Calculated properties

## CaYCo4P4 (space group P4/mmm)
r2SCAN+SOC results
magnetic anisotropy constant: -0.24 MJ/m³
magnetic anisotropy energy: -0.053 meV per magnetic atom

## PdV$_4$S$_8$ (space group P6$_3$/mmc)
r2SCAN+SOC results
magnetic anisotropy constant: -0.087 MJ/m³
magnetic anisotropy energy: -0.12 meV per magnetic atom

## CrFe$_4$Co (space group P4/mmm)
r2SCAN+SOC results
magnetic anisotropy constant: -0.25 MJ/m³
magnetic anisotropy energy: -0.018 meV per magnetic atom

## Cu$_2$Cr$_3$HfSe$_8$ (space group R$\bar{3}$m)
r2SCAN+SOC results
magnetic anisotropy constant: -0.14 MJ/m³
magnetic anisotropy energy: -0.084 meV per magnetic atom

## FeNi$_2$ (space group C2/m)
r2SCAN+SOC results
magnetic anisotropy constant: 0.25 MJ/m³
magnetic anisotropy energy: 0.017 meV per magnetic atom
magnetic anisotropy field: 0.40 T
magnetic hardness parameter: 0.36
bound on the energy product: 366 kJ/m³

## Co$_3$RhPt$_{12}$ (space group P4/mmm)
r2SCAN+SOC results
magnetic anisotropy constant: -0.17 MJ/m³
magnetic anisotropy energy: -0.084 meV per magnetic atom

## Fe$_6$B$_2$P (space group Immm)
r2SCAN+SOC results
magnetic anisotropy constant: 0.053 MJ/m³
magnetic anisotropy energy: 0.0049 meV per magnetic atom
magnetic anisotropy field: 0.075 T
magnetic hardness parameter: 0.15
bound on the energy product: 101 kJ/m³

## La2MgCo2 (space group Immm)
r2SCAN+SOC results
magnetic anisotropy constant: 0.33 MJ/m³
magnetic anisotropy energy: 0.12 meV per magnetic atom

## Ni2PtCu5 (space group I4/mmm)
r2SCAN+SOC results
magnetic anisotropy constant: -0.017 MJ/m³
magnetic anisotropy energy: -0.0050 meV per magnetic atom

## HfCo$_6$P$_4$ (space group P$\bar{6}$m2)
r2SCAN+SOC results
magnetic anisotropy constant: -0.083 MJ/m³
magnetic anisotropy energy: -0.011 meV per magnetic atom

## Mn(C3H6O)2(SCN)2 (space group P-1)
r2SCAN+SOC results
magnetic anisotropy constant: 0.0043 MJ/m³
magnetic anisotropy energy: 0.0082 meV per magnetic atom

## Ge$_2$VSe$_4$ (space group R$\bar{3}$m)
r2SCAN+SOC results
magnetic anisotropy constant: 0.11 MJ/m³
magnetic anisotropy energy: 0.10 meV per magnetic atom

## Fe$_3$Co (space group Cmcm)
r2SCAN+SOC results
magnetic anisotropy constant: 0.017 MJ/m³
magnetic anisotropy energy: 0.0012 meV per magnetic atom

## Ni$_9$CuZn$_2$ (space group P4/mmm)
r2SCAN+SOC results
magnetic anisotropy constant: 0.38 MJ/m³
magnetic anisotropy energy: 0.035 meV per magnetic atom
magnetic anisotropy field: 2.4 T
magnetic hardness parameter: 1.72
bound on the energy product: 33 kJ/m³

## SrMg$_2$CrH$_8$ (space group P$\bar{3}$m1)
r2SCAN+SOC results
magnetic anisotropy constant: 0.056 MJ/m³
magnetic anisotropy energy: 0.043 meV per magnetic atom

## V$_3$Fe (space group P4/mmm)
r2SCAN+SOC results
magnetic anisotropy constant: -0.022 MJ/m³
magnetic anisotropy energy: -0.0023 meV per magnetic atom

## tetragonal MgMn2AuN (space group P4/mmm)
r2SCAN+SOC results
magnetic anisotropy constant: 3.28 MJ/m³
magnetic anisotropy energy: 0.71 meV per magnetic atom

## V$_{11}$Fe (space group Immm)
r2SCAN+SOC results
magnetic anisotropy constant: 0.012 MJ/m³
magnetic anisotropy energy: 0.0024 meV per magnetic atom

## K$_2$CeMnO$_4$ (space group P2/m)
r2SCAN+SOC results
magnetic anisotropy constant: 0.038 MJ/m³
magnetic anisotropy energy: 0.029 meV per magnetic atom

## TiCo$_3$Ir$_2$Al$_2$ (space group P$\bar{4}$m2)
r2SCAN+SOC results
magnetic anisotropy constant: -4.09 MJ/m³
magnetic anisotropy energy: -0.88 meV per magnetic atom

## TiV$_3$Fe$_4$ (space group P4/mmm)
r2SCAN+SOC results
magnetic anisotropy constant: -0.0084 MJ/m³
magnetic anisotropy energy: -0.0008 meV per magnetic atom

## Ca$_2$LaNi$_8$Pt (space group R$\bar{3}$m)
r2SCAN+SOC results
magnetic anisotropy constant: 0.14 MJ/m³
magnetic anisotropy energy: 0.020 meV per magnetic atom

## CoAuTe4 (space group P2/m)
r2SCAN+SOC results
magnetic anisotropy constant: 0.018 MJ/m³
magnetic anisotropy energy: 0.017 meV per magnetic atom

## V$_2$Pd$_9$Cu (space group P4/mmm)
r2SCAN+SOC results
magnetic anisotropy constant: 0.017 MJ/m³
magnetic anisotropy energy: 0.0091 meV per magnetic atom

## Ca$_3$EuBr$_8$ (space group R$\bar{3}$m)
r2SCAN+SOC results
magnetic anisotropy constant: -0.049 MJ/m³
magnetic anisotropy energy: -0.12 meV per magnetic atom

## Ti$_4$Co$_3$Zn (space group Pmmm)
r2SCAN+SOC results
magnetic anisotropy constant: 0.013 MJ/m³
magnetic anisotropy energy: 0.0030 meV per magnetic atom
magnetic anisotropy field: 0.12 T
magnetic hardness parameter: 0.45
bound on the energy product: 15 kJ/m³

## Ti$_6$TaFe$_5$ (space group Immm)
r2SCAN+SOC results
magnetic anisotropy constant: 0.49 MJ/m³
magnetic anisotropy energy: 0.10 meV per magnetic atom
magnetic anisotropy field: 4.5 T
magnetic hardness parameter: 2.86
bound on the energy product: 15 kJ/m³

## RuRhPt$_4$ (space group P4/mmm)
r2SCAN+SOC results
magnetic anisotropy constant: -1.87 MJ/m³
magnetic anisotropy energy: -1.0 meV per magnetic atom

## Ti$_3$FeCo$_2$ (space group P4/mmm)
r2SCAN+SOC results
magnetic anisotropy constant: -0.035 MJ/m³
magnetic anisotropy energy: -0.0058 meV per magnetic atom

## Fe$_8$Si (space group I4/mmm)
r2SCAN+SOC results
magnetic anisotropy constant: -1.08 MJ/m³
magnetic anisotropy energy: -0.089 meV per magnetic atom

## Zr4MnN2 (space group Cmcm)
r2SCAN+SOC results
magnetic anisotropy constant: 0.020 MJ/m³
magnetic anisotropy energy: 0.014 meV per magnetic atom

## LaY$_2$MgCo (space group P4/mmm)
r2SCAN+SOC results
magnetic anisotropy constant: -0.076 MJ/m³
magnetic anisotropy energy: -0.070 meV per magnetic atom